{"compound": "VNi2Al5", "space_group": "I4/mmm", "method": "r2SCAN", "states at the Fermi level per eV per atom of its element (V 3d)": 1.04, "states at the Fermi level per eV per atom of its element (Ni 3d)": 0.32, "states at the Fermi level per eV per atom of its element (Al 3p)": 0.15}
{"compound": "LiGe", "space_group": "I41/amd", "method": "r2SCAN", "states at the Fermi level per eV per atom of its element (Ge 4s)": 0.041, "states at the Fermi level per eV per atom of its element (Ge 4p)": 0.34}